Simulation summary

WLuBa₂O₆ in R3̄m was studied in r2SCAN+U, where its number of electrons in occupied 5p states per Ba atom equals 5.9, its occupied Ba 5p band center relative to the valence band maximum equals -13.02 eV, its number of electrons in occupied 5d states per Lu atom equals 1.3, its occupied Lu 5d band center relative to the valence band maximum equals -4.76 eV, its number of electrons in occupied 4f states per Lu atom equals 14 and its occupied Lu 4f band center relative to the valence band maximum equals -3.73 eV. Within r2SCAN+U, BiMnSbO6 in P-31c is found to have a number of electrons in occupied 6s states per Bi atom of 1.8, an occupied Bi 6s band center relative to the valence band maximum of -8.38 eV, a number of electrons in occupied 6p states per Bi atom of 1.2, an occupied Bi 6p band center relative to the valence band maximum of -4.37 eV, a number of electrons in occupied 3d states per Mn atom of 4.8 and an occupied Mn 3d band center relative to the valence band maximum of -4.34 eV.